Computed values

Calculations on TaWN$_{2}$ (space group Pmc2$_{1}$) with HSE06 (remark: doubtful: it includes the strain energy of another functional's geometry) yield a formation energy of -0.4 eV per atom.